Compound	Space group	Case	Theory	Valence band maximum below the vacuum level [eV]
chromium antimony trisulfide (CrSbS$_{3}$)	Pnma	(001) surface, 12.5 Å thick	r²SCAN+rVV10	5.44
Hf3PtS8	-	neutral S vacancy (site 1 of 4) in a sheet, 36-atom cell	HSE06	6.42
Ba$_{4}$SiCl$_{4}$(010) surface	C2/m	9.3 Å thick	PBEsol	2.43
CoPTe(001) surface	P2$_{1}$3	8.6 Å thick	PBEsol	4.77
Cd$_{2}$ZnSe$_{3}$(10-10) surface	P31m	12.6 Å thick	HSE06	6.39
ScBr2I	C2/m	sheet, 1 layer	LDA	6.76
Pb$_{4}$GeTe$_{5}$(11-20) surface	R-3m	8.9 Å thick	HLE16	5.82
dilead trioxide (Pb$_{2}$O$_{3}$)	-	(001) thin film, approximately 9 Å thick, with Sn on the outermost Pb sites	HISS	6.34